Simulation summary

r2SCAN predicts that nickel beryllide(210) (Pm-3m, no. 221) (nonmagnetic calculation) has a work function of 4.66 eV.
r2SCAN gives La3ScO6(111) (Ia-3, no. 206) a surface energy of 0.69 J/m².
band alignment in G0W0 (on r2SCAN's bands) gives the (10-1) surface of Ca3Ga3N5 (P-1) an ionisation energy by G0W0 of 4.37 eV, an electron affinity by G0W0 of 1.18 eV, a margin for making hydrogen at pH 7 by G0W0 of 2.85 eV, a margin for making oxygen at pH 7 by G0W0 of -0.89 eV and a limiting margin for splitting neutral water by G0W0 at the most stable face of -0.89 eV.
r2SCAN predicts that lanthanum fluoride selenide(10-10) (P6_3/mmc, no. 194) has an ionization potential of 5.24 eV.
r2SCAN+rVV10 gives Sr2OS (P4/nmm, no. 129) a density of 3.97 g/cm³, an energy above competing phases of 141 meV/atom and a cohesive energy of 5.08 eV/atom.
r2SCAN gives LaCuTeS (P2_1/c, no. 14) a shear modulus of 34 GPa and a Young's modulus of 88 GPa.
r2SCAN predicts that CaPtGa (Pnma, no. 62) has a net magnetic moment of 0.00 μB per atom.
r2SCAN gives yttrium carbodiimide(01-12) (R-3c, no. 167) an ionization potential of 6.18 eV.